GGA-PBEsol predicts that a 6-atom Al cluster on clean TiSi2(001) in the C54 structure (lowest form found, unreacted with the surface) (remark: the same calculation in r2SCAN+rVV10 missed its lab check; a larger cell may hold a lower, longer shape; rests on an intact structure that is metastable against reacting with the surface; the thin slab distorts; the surface is metastable, as it has a lower form) has a −E_form per atom of the adsorbed cluster, relative to isolated adatoms (positive = stable) of 0.47 eV and an E_detach (one atom to an isolated adatom) of 0.57 eV.

harmonic transition-state theory on r2SCAN+rVV10//rev-vdW-DF2 gives the reaction Ir(MeCp)(chd)* → Ir(MeCp)* + chd* on Ir(211) precovered with 5.5 H per nm² (1.82 nm² cell, chd: 1,3-cyclohexadiene) (remark: the same calculation in rev-vdW-DF2 missed its lab check on clean surfaces' barriers; may be too fast, as any rise to the separated fragments isn't counted) a log₁₀ of the reaction probability per gas-surface collision at 300 °C, without blocking by the layer of 0.0.

r²SCAN gives a W–Al defect pair (WHf–AlHf) in m-hafnia (in its lowest form at each charge) (remark: not checked against measurements) a V_rel (q = -1, EF = VBM) of -5.9 Å^3 and a relaxation volume ΔV_rel of the -1 charge state, Fermi energy at the conduction band edge of -6.8 Å^3.

RPBE at r2SCAN's lattice gives N on O's site next to P on Ge's site in alpha-quartz GeO2 (P3121) (charge 0, C1 symmetry, local vibrational mode: the 2nd highest of 7) (remark: its lab check passed, but had no case like this; may lie within the host's longitudinal optical band) a harmonic vibrational frequency of 951 cm^-1.

optB88-vdW//rev-vdW-DF2 gives SiH4 on Si-precovered (13.4 nm⁻²) Ni-terminated δ-Ni2Si(100), b<a<c (1.05 nm² cell) (remark: the same calculation in rev-vdW-DF2 missed its lab check on clean surfaces) an adsorption energy E_ads (negative = bound) of -0.34 eV.

LAK ΔSCF on r2SCAN geometries predicts that an In atom (with a share of the trapped electrons; neighbours O at 2.07, 2.10, 2.11 and 2.54 Å; nearest metal Ga at 2.67 Å; 1.87 Å from the defect) at an O vacancy holding one H (charge -1; as H on metal; the missing O was bonded to 3 In and 1 Ga; nearest metals Ga at 1.7 Å, In at 1.9 Å, In at 2.4 Å, In at 2.5 Å and In at 3.6 Å) in a-In-Ga-O (cation ratio In:Ga = 3:1) (remark: not checked against measurements; a learned potential made the glass; it may ionize in a larger cell; metals trap two of the electrons, and in HSE06 such forms are almost never as stable as charge +1; without the cell's charged background, about 0.2 eV higher per unit of positive charge) has an In 3d binding energy relative to the average for indium in the defect-free film of -0.47 eV.

r²SCAN predicts that a Zn atom (bonded to 4 O; 2.58 Å from the defect) at an O vacancy holding two H (charge +2; as one H on metal and a hydroxyl; the missing O was bonded to 2 Ga and 1 Zn; nearest metals Ga at 1.7 Å, Zn at 2.0 Å, Ga at 2.9 Å, Zn at 3.0 Å and Ga at 3.3 Å) in a-Ga-Zn-O (cation ratio Ga:Zn = 1:5) (remark: such values missed their lab check; a learned potential made the glass) has a ⁶⁷Zn quadrupole coupling C_Q (eQV_zz/h) of 16.8 MHz and an electric field gradient asymmetry parameter of 0.71.

HSE06 on r2SCAN geometries gives an O atom (bonded to 1 In, 1 Ga and 2 Zn; 3.32 Å from the defect) at an O vacancy (charge +2; the missing O was bonded to 1 In and 3 Zn; nearest metals Zn at 2.2 Å, Zn at 2.2 Å, Zn at 2.3 Å, In at 2.4 Å and Zn at 3.0 Å) in amorphous mixed oxide of indium, gallium and zinc in the atomic proportions 1:3:6 (remark: such values missed their lab check; a learned potential made the glass; includes a lasting rearrangement of the glass) a nuclear quadrupole coupling constant C_Q of ¹⁷O of 2.03 MHz.